First-principles data

formula  symmetry  case  method  ΔE_ads(CO) at the HSE06 level [eV]
ZnInGaO4  P2/m  (001) surface, slab: large  the study of adsorption in HSE06 (starting from r²SCAN's structures)  -0.02